Within scalar-relativistic r2SCAN, an isolated pair of neutral Ba and Au atoms (lowest electronic state found, the interaction energy over the bare nuclei's repulsion) (remark: not checked against measurements) is found to have a screening function Φ(R = 0.9 Å) of 0.00795, a screening function Φ(R = 1 Å) of 0.00552, a screening function Φ(R = 1.1 Å) of 0.00383, a screening function Φ(R = 1.2 Å) of 0.00265, a screening function Φ(R = 1.3 Å) of 0.00185 and a screening function Φ(R = 1.4 Å) of 0.00128. The reaction [C4H7O2]* + Ru(EtCp)2 → EtCp* + [C4H7O2]Ru(EtCp) (Ru(EtCp)2 = bis(ethylcyclopentadienyl)ruthenium) at a full inhibitor layer of butanoic acid (bound by nPrCOOH + NH2* → C4H7O2* + NH3; 4.3 per nm²), less one molecule per cell, on amorphous Si3N4 with 4.3 NH2 and 4.3 NH per nm² (1.16 nm² cell) was studied in optB88-vdW//r2SCAN+rVV10 (remark: not checked against measurements; from a constrained structure, not a true saddle; its edge-sharing tetrahedra may be unusually reactive; one patch of a glass that a learned potential made; the slab has a lower form), where its apparent barrier (transition state vs. separated reactants) equals 4.20 eV and its activation barrier from the adsorbed state equals 5.21 eV. Within CCSD(T)//ωB97X-D3(BJ), the gas-phase dissociative ionization e⁻ + AlMe(NMe3) → AlMe + NMe3⁺ + 2 e⁻ (remark: not checked against measurements) is found to have a thermochemical threshold E_th(0 K) of 8.41 eV. Within r²SCAN, interstitial H in amorphous Ga-Zn oxide (Ga:Zn = 2:1) (charge 0, with H bonded to Zn at 1.79 Å, Zn at 1.93 Å, and 2.31 Å from the nearest O) (remark: a learned potential made the glass) is found to have a Q_B(H) of -0.14 e. pyridine adsorbed on Si0.5Ge0.5(100)-(2×1), with one H on each dimer atom (coverage 0.82 per nm², intact) was studied in rev-vdW-DF2//r2SCAN+rVV10 (remark: not checked against measurements; one random arrangement of the alloy), where its adsorption energy, defined as E(adsorbate/surface) − E(surface) − E(free adsorbate) equals -0.29 eV. the gas-phase dissociation TiCl3(OtBu) → TiCl3 + OtBu was studied in PBE0-D3(BJ)//ωB97X-D3(BJ) (remark: not checked against measurements), where its bond cleavage energy at 0 K equals 4.10 eV. Within scalar-relativistic LDA, an isolated pair of neutral Ge and Ba atoms (lowest electronic state found, relative to the separate atoms) (remark: not checked against measurements) is found to have a two-body interaction energy at 2.2 Å separation of -0.518 eV, a two-body interaction energy at 2.4 Å separation of -1.321 eV and a two-body interaction energy at 2.6 Å separation of -1.868 eV. the gas-phase dissociation AlCpMe2⁻ (rearranged) → AlMe2⁻ + Cp was studied in ωB97M-V//ωB97X-D3(BJ) (remark: not checked against measurements; the ion is at best metastable), where its E_diss at 0 K equals 2.42 eV. Al at the Ti position (AlTi) in Ti₅Si₃ (pentatitanium trisilicide) (P6₃/mcm) (the lowest of the inequivalent sites, rich limits set by the pure elements or spontaneous vacancies, ignoring other compounds) was studied in RPBE on r2SCAN geometries (remark: not checked against measurements), where its dissolution energy of Al from bulk Al (Ti-rich) equals 1.16 eV and its dissolution energy of Al from bulk Al (Si-rich) equals -0.04 eV. The complex formed by a Zn-on-Ga antisite and a Zn-on-Ga antisite (ZnGa–ZnGa) in InGaZnO₄ (IGZO) (P2/m) (Ga and Zn ordered in rows, charge 0, spin 1, about C2h symmetry, nucleus: Zn with 4 O at 1.93 to 2.01 Å, part of the defect, 2.01 Å from the atom with the most spin, mean of 2 alike) was studied in PBEsol on HSE06 geometries (remark: a mean over unlike nuclei or directions; not a gapped ground state in this method; the isotropic part lacks core polarization), where its a_iso(⁶⁷Zn) equals -12.7 MHz and its ⁶⁷Zn anisotropic hyperfine constant b (A∥ = a + 2b) equals 3.39 MHz. gaseous CoF(CO)3⁺ (quartet, cation of: tricarbonylfluorocobalt) was studied in ωB97X-D3(BJ) (remark: a ground state's spin is unsure), where its zero point energy (ZPE) equals 0.663 eV, its lowest harmonic wavenumber ν̃_min equals 50 1/cm and its highest harmonic frequency equals 2352 1/cm. gaseous PtCl2 was studied in PBE0-D3(BJ) (remark: spin-orbit coupling is treated only roughly), where its permanent electric dipole moment equals 0.00 D, its HOMO level equals -8.42 eV, its calculated HOMO–LUMO separation equals 3.24 eV, its ZPE equals 6.0 kJ mol⁻¹ and its entropy S°(T) at T = 298 K equals 286 J/(mol K). An In atom (bonded to 5 O; 2.73 Å from the defect) at interstitial H (charge +1; as a hydroxyl; nearest metals Zn at 2.6 Å, In at 2.7 Å, In at 2.7 Å, In at 2.9 Å and Zn at 2.9 Å) in amorphous In-Ga-Zn oxide (In:Ga:Zn = 5:1:6) was studied in HSE06 on r2SCAN geometries (remark: such values missed their lab check, which had only other elements; a learned potential made the glass), where its C_Q (e²qQ/h) of ¹¹⁵In equals -199 MHz. An In atom (with a share of the trapped electrons; neighbours O at 2.12, 2.14, 2.30 and 2.37 Å; nearest metal In at 2.87 Å; 1.69 Å from the defect) at an O vacancy holding one H (charge -1; as H on metal; the missing O was bonded to 2 In and 2 Zn; nearest metals In at 1.3 Å, In at 1.7 Å, In at 2.8 Å, Zn at 3.8 Å and Ga at 3.8 Å) in amorphous In-Ga-Zn-O (In:Ga:Zn = 3:1:2) was studied in LAK ΔSCF on r2SCAN geometries (remark: not checked against measurements; a learned potential made the glass; metals trap two of the electrons, and in HSE06 such forms are almost never as stable as charge +1; without the cell's charged background, about 0.2 eV higher per unit of positive charge), where its In 3d BE shift vs. mean In BE of the defect-free film equals -0.36 eV. Within r2SCAN+rVV10, tetragonal HfO₂ in P42/nmc with La at 6.25% of the cation sites, compensating O vacancies at 1.56% and non-compensating O vacancies at 1.56% of the O sites (stress-free, one quasi-random Hf30La2O62 cell) (remark: the tetragonal cell is distorted, and is tetragonal only on average) is found to have a volume per cation site of 33.61 Å^3. The band of the symmetric C-H stretch of CH3 bonded to C (one mode per cell) at the reacting site after the step O-H* + Si(nPr)(OMe)3 → O-Si(nPr)(OMe)2* + MeOH on α-cristobalite SiO₂(101) surface with 4.9 single silanol groups per nm² (1.6 nm² cell) was studied in PBEsol (remark: not checked against measurements; the product may have lower forms; rough, from few k-points), where its total in-plane IR intensity per cell (both components added) equals 10 km/mol. scandium-doped AlN, rocksalt phase, doping level 16.7% of cation sites (stress-free, one quasi-random Al40Sc8N48 cell) was studied in r²SCAN (remark: the same calculation in r2SCAN+rVV10 missed its lab check), where its energy relative to the wurtzite-type (B4) structure equals 217.6 meV per formula unit. The reaction NH2(surface) + HF(g) → F(surface) + NH3(g) on AlN(0001) with a mixed termination of 75% Al–NH₂ and 25% Al–NH₃, after F replaces 6.0 × 10¹⁴ NH₂ per cm² (1.00 nm² cell) was studied in RPBE//r2SCAN+rVV10 (remark: not checked against measurements; the polar slab has an unscreened field), where its mean differential reaction energy over the range from zero to this coverage equals -1.74 eV and its mean differential reaction energy over the coverage step from 3.0 per nm² to this coverage equals -1.64 eV. the aqueous In–Sb oxidation reaction between H₂O₂ and the In(OH)₂(H₂O)–SbH₂ molecular cluster model of InSb (3 further explicit waters, etchant at 1 mol/L, multistep oxidation) was studied in PBE0-D3(BJ)/SMD//B3LYP-D4 (remark: this method missed its lab check; the metal has fewer neighbors than in many solids, so may react far more easily than its film; the metal may hold too few waters; ωB97M-V's barriers on metals are below measured ones), where its Gibbs free energy barrier at 25 °C (largest rise from the reactants or any preceding minimum) equals 103.1 kJ mol⁻¹ and its base-10 logarithm of the per-bond Eyring rate in s⁻¹ at 25 °C and an etchant concentration of 1 mol L⁻¹ equals -5.3. Within CCSD(T)//ωB97X-D3(BJ), gaseous GaMe2(OH) (name: hydroxodimethylgallium) (remark: not checked against measurements; the ion is at best metastable) is found to have an adiabatic electron affinity of -0.06 eV and an anion vertical detachment energy of 0.79 eV. the reaction HfF(OH)₂⁺(g) → Hf(OH)₂(g) + F⁺(g) was studied in ωB97M-V//ωB97X-D3(BJ) (remark: not checked against measurements), where its E_diss at 0 K equals 17.13 eV. an isolated system of one neutral oxygen atom and one neutral zirconium atom (lowest electronic state found, relative to the separate atoms) was studied in scalar-relativistic CCSD(T) (remark: not checked against measurements), where its two-body interaction energy at 1.4 Å separation equals -3.899 eV and its two-body interaction energy at 1.5 Å separation equals -6.302 eV. adsorbed CHCHCHCCH on Ni–Si-terminated NiSi(010) (lattice constants ordered b < a < c) was studied in rev-vdW-DF2 (remark: this method missed its lab check), where its formation energy relative to CH₄(g) and H₂(g) equals 5.14 eV. the reaction TiI* + H* → Ti* + HI* on Al-terminated γ-TiAl(110) was studied in optB88-vdW//rev-vdW-DF2 (remark: this method puts whole depositions too far uphill), where its ΔE_rxn (species adsorbed separately) equals 2.59 eV. Within optB88-vdW//r2SCAN+rVV10, the reaction Hf(NMe2)4 → Hf(NMe2)3* + NMe2* (Hf(NMe2)4 = tetrakis(dimethylamido)hafnium) at a full inhibitor layer of acetylacetone (enol) (bound by Hacac → C5H7O2* + ½ H2; 2.5 per nm²) on clean Ru(0001) surface (1.57 nm² cell) (remark: not checked against measurements; other bonds change too; the inhibitors move aside, over an unknown barrier) is found to have a ΔE_rxn (separated reactants → adsorbed products) of -1.36 eV. the reaction Rh(CH2CHCH2)(CO)2(g) + 3/2 N2H4(g) → Rh(s) + 3 HCN(g) + 2 CO(g) + 4 H2(g) was studied in RPBE//rev-vdW-DF2 (remark: this method missed its lab check, putting depositions too far uphill), where its ΔE_elec of reaction equals 4.30 eV, its reaction free energy at 200 °C with each gas at 1 bar equals -0.98 eV, its reaction free energy at 300 °C with each gas at 1 bar equals -1.85 eV and its reaction free energy at 400 °C with each gas at 1 bar equals -2.73 eV. Within r²SCAN, a substitutional Hg impurity (HgGe) in diamond-cubic germanium (net spin 2 μB at charge 0 and 1 μB at charge -1) (remark: the spin is unsure; less sure for a partly filled level; depends on the cell's size; a real capture probably passes through an excited state; the carrier changes its orbital on the way; from an extrapolated curve; such barriers missed their lab check, and real ones can be far lower) is found to have a hole capture barrier E_b (classical, CCD, initial charge state q = -1) of 0.10 eV. The band of the Hf-Cl stretch of Cl bonded to Hf (mixed with the motion of the slab's own bonds; the higher in wavenumber of 2 such; one mode per cell) at the reacting site after the step N-H* + HfCl4 → N-HfCl3* + HCl on Si(100)-(2×1), with one NH2 and one H on each dimer, and every NH2 on the same side of the row (1.2 nm² cell) was studied in PBEsol (remark: the product may have lower forms), where its average bond length for the stretching mode equals 2.320 angstrom. the surface reaction C₂H₆* → C₂H₅* + H* on the Ni-terminated δ-Ni₂Si(100) surface (axes b < a < c) was studied in harmonic transition-state theory on rev-vdW-DF2 (remark: this method missed its lab check on barriers), where its log10 of the forward rate constant in s⁻¹ at 200 °C equals 5.4, its log10 of the forward rate constant in s⁻¹ at 300 °C equals 6.7, its log10 of the forward rate constant in s⁻¹ at 400 °C equals 7.5, its log10 k_b (s⁻¹ per site, unit coverages) at 300 °C equals 9.2 and its base-10 logarithm of the reactive sticking coefficient at 300 °C equals -5.0. the Na adatom defect in free-standing monolayer WS₂ (2H phase) was studied in r2SCAN+rVV10 (remark: depends on the cell's size; not checked against measurements), where its uncharged-defect formation energy (μ_Na from bulk bcc Na) equals -0.04 eV. Within r2SCAN-D4//ωB97X-D3(BJ), the gas-phase dissociative ionization e⁻ + SiHClI → SiHCl⁺ + I + 2 e⁻ (remark: not checked against measurements) is found to have a thermochemical threshold E_th(0 K) of 11.14 eV. O⁻ formation from gaseous RuO₂(OH) by electron-induced ion-pair dissociation, leaving RuO(OH)⁺ was studied in PBE0-D3(BJ)//ωB97X-D3(BJ) (remark: not checked against measurements), where its thermochemical threshold E_th(0 K) equals 11.71 eV.